First-principles data

At the r²SCAN+rVV10//rev-vdW-DF2 level, O₂* → 2 O* on PF₃-precovered Ru(0001) (2.9 PF₃/nm²) (in-plane cell area 1.02 nm²) (remark: the same calculation in rev-vdW-DF2 missed its lab check on clean surfaces' barriers; any barrier to entering the layer is left out; the saddle is mainly another motion than the bond's breaking) shows a transition-state energy relative to the gas-phase reactant of -1.98 eV.